DFT results

| crystal | symmetry | system | method | remark | result |
|---|---|---|---|---|---|
| monoclinic BaTiF<sub>5</sub> | C2/c | H<sub>i</sub><sup>×</sup> center, 42-site supercell, all Δμ = 0 relative to the elemental phases | r²SCAN+D3(BJ) | - | E<sub>form</sub> 0.98 eV |
| rhombohedral La<sub>2</sub>ZnVO<sub>6</sub> (11-20) surface | R-3 | d<sub>slab</sub> = 11.1 Å | DFT-HSE06 | - | specific surface energy 0.92 J/m2 |
| Ca3Au4Ge2 | C2/m | (001) surface, 15.9 Å film | SOGGA | - | D(E) averaged from about 0.2 eV below to about 0.2 eV above E<sub>F</sub> 0.492 states/eV per atom |
| trigonal Co<sub>2</sub>NiAl<sub>3</sub> (11-20) surface | P3m1 | d<sub>slab</sub> = 5.4 Å | DFT-HSE06 | doubtful | E<sub>vac</sub> − E<sub>F</sub> 4.30 eV |
| trigonal Ti<sub>3</sub>TaIn<sub>2</sub> (11-20) surface | P-3m1 | d<sub>slab</sub> = 9.3 Å | DFT-r2SCAN | - | specific surface energy 1.82 J/m2 |
| cubic ZrIrCuAl | F-43m | - | PET-OMat-S (machine-learned potential) | - | lowest zone-center optical phonon frequency (negative if imaginary) 91.49 cm-1 |
| tetrataenite (FeNi) | - | (110) surface plane, d<sub>slab</sub> = 8.7 Å | DFT (LDA) | - | E<sub>vac</sub> − E<sub>F</sub> 4.96 eV |
| Pt2Si | I4/mmm | Hf substituting for Pt, 1 in 16 | DFT-r2SCAN | - | D(E) averaged from about 0.4 eV below to about 0.4 eV above E<sub>F</sub> 0.355 states/eV per atom |
| tetragonal TiTa<sub>2</sub> | I4/mmm | Hf<sub>Ta</sub> center, on 1 of 18 sublattice sites | DFT-r2SCAN | - | D(E) averaged from about 0.4 eV below to about 0.4 eV above E<sub>F</sub> 1.494 states/eV per atom |
| triclinic AgSe<sub>2</sub>O<sub>5</sub> | P-1 | Va<sub>O</sub><sup>×</sup> center (site 5 of 5), 32-site supercell, all Δμ = 0 relative to the elemental phases | TM | doubtful: it includes the strain energy of another functional's geometry | E<sub>form</sub> 1.61 eV |
| BaSr<sub>2</sub>Au<sub>6</sub> | - | thin (10-10)-oriented layer, ~7 Å slab cut parallel to {11-20} of the hexagonal parent structure, with Pt occupying the outermost Au sites | DFT-HSE06 | - | D(E) averaged from about 0.2 eV below to about 0.2 eV above E<sub>F</sub> 0.244 states/eV per atom |
| monoclinic In<sub>4</sub>GaPSb<sub>4</sub> | Cm | - | DFT-PBEsol | - | Voigt–Reuss–Hill shear modulus 24.12 GPa; VRH Young's modulus 61.94 GPa; Poisson's ratio ν<sub>H</sub> in the Hill approximation 0.284; Vickers hardness H<sub>V</sub> from an empirical formula 3.642 GPa; longitudinal sound velocity v<sub>l</sub> (polycrystalline) 3.797 km s⁻¹; polycrystalline shear wave velocity 2.085 km s⁻¹ |
| InAl2BN4 | P-42m | neutral N vacancy, 32-atom cell | PBEsol+D3 | - | net spin magnetization integrated over the cell 0.943 μ_B; maximum spin magnetic moment on a single atom 0.189 μ_B |
| rhombohedral Ag<sub>5</sub>In | R3m | Sn<sub>In</sub> center, on 1 of 4 sublattice sites | DFT-r2SCAN | - | substitution energy 0.38 eV |
| hexagonal IrRhZn<sub>4</sub>Si<sub>2</sub> (11-20) surface | P-6m2 | d<sub>slab</sub> = 6.0 Å | HISS | doubtful: it includes the strain energy of another functional's geometry | specific surface energy 1.67 J/m2 |
| Pd<sub>6</sub>Zn<sub>2</sub>B | - | thin (111)-oriented layer, about 9 Å thick, orientation given in the ordered crystal's axes, with rhodium in place of the outermost palladium | DFT-PBEsol | - | D(E) averaged from about 0.2 eV below to about 0.2 eV above E<sub>F</sub> 1.014 states/eV per atom |
| tetragonal V<sub>4</sub>Ni<sub>5</sub> | I4/mmm | - | DFT-r2SCAN | - | D(E) averaged from about 0.4 eV below to about 0.4 eV above E<sub>F</sub> 1.135 states/eV per atom |
| RuCo2Ni2Si10 | I4/mmm | Sn substituting for Si (next to 2 Co, 2 Ni and 6 Si), 10% Sn | DFT-PBEsol | - | D(E) averaged from about 0.4 eV below to about 0.4 eV above E<sub>F</sub> 0.317 states/eV per atom |
| Ga8TeSe3S4 | Pm | Br substituting for S (site 1 of 4), 1 in 8 | rVV10 | - | substitution energy 0.96 eV |
| rhombohedral KIrSe<sub>2</sub> | R-3m | - | DFT-PBEsol | - | E<sub>form</sub> -0.63 eV/atom |
| monoclinic Hf<sub>2</sub>Mo<sub>3</sub>Ge<sub>4</sub> | P2<sub>1</sub>/c | - | DFT-r2SCAN | - | length of lattice vector a 6.842 angstrom; b 6.840 angstrom; lattice constant c 6.706 angstrom; volumetric mass density 10.53 g/cm^3; avg. NN distance r<sub>NN</sub> 2.584 angstrom; cell angle beta (conventional cell) 109.9 ° |
| MnV2ZrO6 | R3 | neutral H interstitial, 40-atom cell, from the pure elements | TM | doubtful: it includes the strain energy of another functional's geometry | E<sub>form</sub> 1.29 eV |
| fluorite calcium fluoride | - | Nb<sub>Ca</sub> center, 5% Nb-doped | PBEsol+SOC | - | max. abs. orbital moment on a single atom 0.097 μ_B |
| orthorhombic BaIr | Pnma | - | LAK | - | D(E) averaged from about 0.4 eV below to about 0.4 eV above E<sub>F</sub> 0.526 states/eV per atom |